Simulation summary

Crystal & Space group & System & Functional & Remark & Result \\
\hline
a-InGaZnO (In:Ga:Zn = 2:2:1) & - & O atom (bonded to 3 In and 1 Zn; 2.35 Å from the defect) at interstitial H (charge -1; as a hydroxyl; nearest metals In at 2.6 Å, In at 2.6 Å, In at 2.7 Å, Ga at 2.8 Å and In at 2.8 Å) & r2SCAN & such values missed their lab check; a learned potential made the glass; it may ionize in a larger cell; metals trap two of the electrons, and in HSE06 such forms are almost never as stable as charge +1 & ¹⁷O C_Q -2.40 MHz; η$_Q$ 0.72 \\
monoclinic (P21/c) HfO2 with Sc on 6.25% of the cation sites and Ta on 6.25% of the cation sites & - & stress-free, one quasi-random Hf28Sc2Ta2O64 cell & PBEsol & not checked against measurements & shortest axis of the pseudocubic unit cell 5.086 angstrom; pseudocubic lattice parameter b$_{pc}$, with a$_{pc}$ ≤ b$_{pc}$ ≤ c$_{pc}$ 5.164 angstrom; long-axis lattice parameter of the pseudocubic cell 5.261 angstrom \\
aqueous cleavage of the Ge-O bond of GeH(GeH3)2-OH (a cluster model of germanium) by H2O2 (keeping its O-O bond) & - & 3 further explicit waters, etchant at 1 mol/L, associative path & ωB97M-V/SMD//B3LYP-D4 & this method missed its lab check & gas-phase electronic term ΔE‡_gas of the Gibbs energy of activation at 25 °C 28.8 kJ/mol; continuum solvation contribution to the Gibbs energy of activation at 25 °C 15.9 kJ/mol; zero-point energy contribution to the Gibbs free energy of activation at 25 °C -3.0 kJ/mol; thermal contribution to the activation enthalpy (excluding zero-point energy) at 25 °C -3.9 kJ/mol; −TΔS contribution to ΔG‡ at 25 °C 61.8 kJ/mol \\
added carbon atom in amorphous Ru$_{50}$Ta$_{50}$ & - & in one cell, at the highest saddle of the easiest endless path, with nearby atoms Ru 1.92, Ru 2.05, Ta 2.07, Ta 2.16 Å away, without zero-point energy & PBEsol on rescaled r2SCAN geometries & not checked against measurements; for H in metallic glasses such barriers are mostly above the measured ones; a learned potential made the glass & activation energy of permeation (per atom, from diamond) 1.16 eV; activation energy for diffusion 2.07 eV \\
reaction Al(C2H5)(acac)* → Al(C2H5)* + acac* on Al-terminated RuAl(100) & - & acac: acetylacetonate & rev-vdW-DF2 & this method missed its lab check; only an estimate, as no saddle converged & activation energy from the adsorbed reactant 2.30 eV \\
zinc-blende SiGe & F-43m & Rh on Si's site, an ordered alloy, charge -1 & r2SCAN & metastable, as the same atoms form a lower defect & Q_Ge (Bader, single atom at r = 2.3 Å from the defect centre) -0.15 e; partial charge q from Bader analysis of one Ge atom 2.4 Å away from the defect center, the lower in signed value of 2 types there -0.24 e; 2-atom average QTAIM charge for the higher-valued of 2 kinds of Ge site 2.4 Å from the defect centre 0.03 e; Si Bader charge (mean of 4 atoms, 3.7 Å from defect centre) 0.32 e; Si Bader charge (mean of 2 atoms, 3.9 Å from defect centre) 0.31 e; Si Bader charge (mean of 2 atoms, 4.0 Å from defect centre) 0.32 e \\
gaseous SiF3(NH3)⁻ & - & singlet, in loosely held pieces, anion of: amminetrifluorosilicon & ωB97X-D3(BJ) & - & E$_{ZPE}$ 1.175 eV; smallest harmonic wavenumber 61 1/cm; max. harmonic vib. freq. 3576 1/cm \\
beta-gallium sesquioxide & #12 & interstitial Ti atom & DD-RSH-CAM & a lower state may be missing; this method missed its lab check on levels & no-phonon line energy for hole trapping by the defect in charge state +3 3.65 eV; Franck–Condon shift for hole capture at charge +3 1.63 eV; mean energy of the phonons coupled to hole capture by a centre of charge +3 73 meV; classical barrier ΔE$_b$ for non-radiative hole capture in the +3 charge state 0.62 eV; peak photon energy emitted if hole capture by the +3 charge state is radiative 2.02 eV; full width at half maximum of the emission band at 300 K for hole capture at charge +3 0.86 eV \\
bromellite (beryllium monoxide) & - & B on the Be site, charge +1, no free-carrier scattering, 1e20 defects/cm³ & r2SCAN + T-matrix and Boltzmann transport & this method missed its lab check on dopants that give free carriers; the defect's scattering is probably a little low & in-plane (⊥ c) lattice thermal conductivity at 300 K 256 W/mK; phonon thermal conductivity parallel to the c-axis at T = 300 K 250 W/mK \\
amorphous SiO$_2$ with 4.1 OH/nm² & - & reaction O-H* + (O)2WCl3* → (O)3WCl2* + HCl (later ligand exchange; following O-H* + WCl5 → O-WCl4* + HCl and then O-H* + O-WCl4* → (O)2WCl3* + HCl; the grafted W is bonded to two O of the surface), 1.45 nm² cell & transition-state theory on rev-vdW-DF2//r2SCAN+rVV10 & r2SCAN+rVV10 missed its lab check on barriers; may be largely strain; one patch of a glass that a learned potential made & log10 k (k in s⁻¹) at 100 °C -1.7; log10 k (k in s⁻¹) at 200 °C 1.2; log10 k (k in s⁻¹) at 300 °C 3.2; log10 k (k in s⁻¹) at 400 °C 4.5 \\
aqueous Si(OH)-O at a corner of the cage Si4O6, whose other corners bear H & - & before any attack on the bond shown by the dash & ωB97M-V/SMD//B3LYP-D4 & - & Wiberg bond order between the central Si and the leaving O 0.69; IAO charge on the central Si atom 1.95 e; intrinsic atomic orbital (IAO) charge of the departing oxygen -1.02 e; HOMO level -12.014 eV; orbital energy of the possibly diffuse LUMO 0.717 eV \\
a 5-atom W cluster on monolayer 1T-PtSe2 & - & lowest heaped or upright form & r2SCAN+rVV10 & - & shortest W-W internuclear distance in the cluster 2.37 angstrom; shortest bond length to surface Se 2.46 angstrom; Bader charge transfer from the cluster to the support (positive when the cluster loses electrons) 2.08 e; total Hirshfeld spin moment of the cluster 0.6 μ_B; adhesion energy relative to the free cluster frozen in its supported geometry (positive = bound) 6.44 eV \\
atomic Mo adsorbed on Si-terminated Mo5Si3(110) & - & - & rev-vdW-DF2 & - & Bader net charge Q$_{ads}$ 0.02 e; work function change upon adsorption at one adsorbate per 1.01 nm² -0.39 eV; harmonic ν$_{max}$ of the adsorbate 206 1/cm \\
gas-phase dissociative electron attachment e⁻ + Hf(NMe2)3(OiPr) → Hf(NMe2)3⁻ + OiPr & - & - & B2GP-PLYP-D3(BJ)//ωB97X-D3(BJ) & not checked against measurements & 0 K thermochemical threshold energy 5.28 eV \\
amorphous In-Ga-O with In:Ga = 1:1 & - & O atom (bonded to 2 In and 2 Ga; 3.68 Å from the defect) at interstitial H (charge +1; as a hydroxyl; nearest metals Ga at 2.4 Å, Ga at 2.5 Å, In at 2.5 Å, In at 2.6 Å and Ga at 3.1 Å) & r2SCAN & such values missed their lab check; a learned potential made the glass; the sign means little, as η is near 1 & ¹⁷O C_Q 2.45 MHz; η$_Q$ 0.96 \\
W(NtBu)2(NMe2)2 adsorbed on TiN(111), with a full layer of O in the places of the next N & - & coverage 0.68 per nm², intact & vdW-DF2 & an idealized termination; a bond of the surface opens & shortest adsorbate–surface N–Ti distance 2.13 angstrom \\